Cd1 Se4 Sn1 Zn1 (I-4, No. 82) by r²SCAN+D3(BJ) (remark: without LO-TO splitting) => ω<sub>max</sub>(Γ) 247 1/cm
In2 S2 Te1 (R3m, No. 160) by vdW-DF2 => V/N 28.6 Å3/atom
MnHfN2 (P3m1), on the lattice of ZnHfN2 by GGA-PBEsol => magnetic moment per atom 0.80 μB/atom
P1 S3 Sb2 Sc6 (C2/m, No. 12), on the lattice of Sc6As2PS3 by GGA-PBEsol => N(E) within ~0.4 eV of E<sub>F</sub> 0.392 states/eV per atom